Task: estimate the DFT-r2SCAN result for AgAuIn<sub>2</sub>O<sub>4</sub> (P-6m2).
Answer: average phonon frequency 288 cm^-1, equivalent Debye temperature for the first phonon frequency moment 552 K, width of the largest phonon bandgap 52 cm^-1, ZPVE 53.5 meV/atom and specific heat c<sub>v</sub> at 298 K 0.274 J/(g K)

Task: estimate the DFT-r2SCAN result for Sr5CaAl2O8F2 (Fmm2) (remark: without LO-TO splitting).
Answer: ω<sub>max</sub>(Γ) 757 cm^-1

Task: estimate the r2SCAN+SOC result for La3SbN2 (Pmmn) (remark: The undoped crystal's own electrons and holes change the coefficient by 10 μV/K or more up to 10¹⁸ per cm³ at 300 K, up to 10¹⁹ at 600 K and up to 10²⁰ at 900 K, and the second set's often at heavier doping and lower temperature too. Those values hang on the gap, and on giving electrons and holes the same relaxation time. r2SCAN usually makes a gap too narrow. HSE06 gives these bands a gap of 0.25 eV).
Answer: intrinsic σ/τ along c at room temperature 0.083 ×10¹⁸ per Ω m s, intrinsic σ/τ along c at 600 K 0.89 ×10¹⁸ per Ω m s and intrinsic σ/τ along c at 900 K 2.4 ×10¹⁸ per Ω m s

Q: What does r2SCAN+U and PBEsol+U give for CoO<sub>6</sub>Pt<sub>3</sub> (Cmmm)?
A: The frequency of the strongest IR mode is 635 cm^-1, the integrated intensity of the strongest infrared absorption band is 1586 km/mol, the combined IR intensity of all vibrational modes is 3736 km/mol and the highest polar LO phonon frequency is 734 cm^-1.

Task: estimate the HSE06+SOC result for mobile electrons in Ba<sub>4</sub>Bi<sub>3</sub>O<sub>12</sub>Sb (C2/m).
Answer: S at carrier concentration 1e+18 cm⁻³ and T = 300 K -403 uV/K, S at carrier concentration 1e+19 cm⁻³ and T = 300 K -219 uV/K, S at carrier concentration 1e+20 cm⁻³ and T = 300 K -109 uV/K and S at carrier concentration 1e+21 cm⁻³ and T = 300 K -34 uV/K

Task: estimate the DFT-r2SCAN result for η-Fe<sub>3</sub>NNb<sub>3</sub>.
Answer: Nb RMS displacement per axis at 0 K 0.034 Å, Fe RMS displacement per axis at 0 K 0.039 Å and N RMS displacement per axis at 0 K 0.050 Å

Q: What does DFT-r2SCAN give for RhSnTe (P2<sub>1</sub>/c)?
A: The static dielectric constant κ is 32.

Task: estimate the DFT-r2SCAN result for columbite-type MgO<sub>6</sub>V<sub>2</sub> (absolute temperature 300 K).
Answer: κ<sub>ph</sub> ∥ a 4.4 W/mK, κ<sub>lat</sub> (b axis) 3.7 W/mK and κ<sub>lat</sub> (c axis) 7.1 W/mK